Calculated properties

GGA-PBEsol run on Pb2F3Cl (space group R3m) finished: density = 6.819 g/cm³, mean distance to the nearest neighbour = 2.524 Å, lattice constant a = 4.191 Å, lattice constant c = 24.35 Å, mean distance from the Pb site to its first shell of neighbours = 2.538 Å
r²SCAN run on Hf3Si3N8 (space group P-6) finished: density = 6.479 g/cm³, mean distance to the nearest neighbour = 1.824 Å, lattice constant a = 8.301 Å, lattice constant c = 3.143 Å, mean distance from the Hf site to its 4 nearest neighbours = 2.016 Å
GGA-PBE run on zinc-blende GaP (space group F-43m) finished: density = 4.003 g/cm³, mean distance to the nearest neighbour = 2.385 Å, lattice constant a = 5.508 Å, mean distance from the P site to its 4 nearest neighbours = 2.385 Å; vs measured: density 4.13 g/cm³ (zincblende, 300 K), a = 5.44 Å (zincblende, 298 K)
GGA-PBE run on D022 niobium trialuminide finished: density = 4.512 g/cm³, mean distance to the nearest neighbour = 2.723 Å, lattice constant a = 3.850 Å, lattice constant c = 8.631 Å, mean distance from the Nb site to its 12 nearest neighbours = 2.835 Å; vs measured: a = 3.842, c = 8.604 Å (D0_22, polycrystal, about 0.6 at.% Ni dissolved, X-ray diffraction); NbAl3 (DO22, I4/mmm): density 4.5 g/cm³ (approximate)
GGA-PBE run on ordered Ge0.75Sn0.25 (space group P-3m1) finished: density = 5.194 g/cm³, mean distance to the nearest neighbour = 2.542 Å, lattice constant a = 4.231 Å, lattice constant c = 13.88 Å, mean distance from the Sn site to its 4 nearest neighbours = 2.649 Å
GGA-PBEsol run on MgCoO2 (space group P3m1) finished: density = 4.121 g/cm³, mean distance to the nearest neighbour = 1.956 Å, lattice constant a = 3.242 Å, lattice constant c = 5.102 Å, mean distance from the Co site to its 4 nearest neighbours = 1.964 Å
PBE+D3(BJ) run on SbNbAs2Cl2 (space group P3m1) finished: density = 5.351 g/cm³, mean distance to the nearest neighbour = 2.683 Å, lattice constant a = 3.496 Å, lattice constant c = 12.77 Å, mean distance from the As site to its 3 nearest neighbours = 2.630 Å
GGA-PBEsol run on GeSi2O6 (space group C2) finished: density = 3.174 g/cm³, mean distance to the nearest neighbour = 1.649 Å, lattice constant a = 8.655 Å, lattice constant b = 4.923 Å, lattice constant c = 5.522 Å, β of the conventional cell = 90.66 °
GGA-PBEsol run on GaSb (gallium antimonide), under biaxial strain of +4.5% in the (001) plane finished: density = 5.353 g/cm³, mean distance to the nearest neighbour = 2.687 Å, shortest distance from Ga to its first shell of neighbours = 2.687 Å, longest distance from Ga to its first shell of neighbours = 2.687 Å, strain normal to the (001) plane = -4.575 %; vs measured: unstrained GaSb (cubic, F-43m): density 5.61 g/cm³
r²SCAN run on Nb2MoN3 (space group P-3m1) finished: density = 8.503 g/cm³, mean distance to the nearest neighbour = 2.184 Å, lattice constant a = 3.113 Å, lattice constant c = 7.537 Å, mean distance from the Nb site to its 6 nearest neighbours = 2.190 Å
GGA-PBEsol run on Li2GeS3 (lithium metathiogermanate) (space group Cc) finished: density = 2.535 g/cm³, mean distance to the nearest neighbour = 2.257 Å, lattice constant a = 6.536 Å, lattice constant b = 11.87 Å, lattice constant c = 6.374 Å, β of the conventional cell = 104.5 °
PBE+D3(BJ) run on Ti2NbMoS8 (space group P3m1) finished: density = 4.137 g/cm³, mean distance to the nearest neighbour = 2.427 Å, lattice constant a = 3.261 Å, lattice constant c = 23.58 Å, mean distance from the Nb site to its 6 nearest neighbours = 2.456 Å
PBE+D3(BJ) run on Mg2PBr (space group R3m) finished: density = 2.501 g/cm³, mean distance to the nearest neighbour = 2.482 Å, lattice constant a = 4.237 Å, lattice constant c = 20.43 Å, mean distance from the P site to its 4 nearest neighbours = 2.435 Å
GGA-PBEsol run on PbMgSe2 (space group P3m1) finished: density = 5.111 g/cm³, mean distance to the nearest neighbour = 2.662 Å, lattice constant a = 4.271 Å, lattice constant c = 8.008 Å, mean distance from the Mg site to its 4 nearest neighbours = 2.592 Å
GGA-PBE run on MoAg (space group Cmmm), under biaxial strain of -2% in the (100) plane finished: density = 10.35 g/cm³, mean distance to the nearest neighbour = 2.671 Å, shortest distance from Ag to its first shell of neighbours = 2.671 Å
GGA-PBEsol run on AlBAs2 (space group R3m) finished: density = 4.286 g/cm³, mean distance to the nearest neighbour = 2.180 Å, lattice constant a = 3.678 Å, lattice constant c = 18.62 Å, mean distance from the As site to its first shell of neighbours = 2.239 Å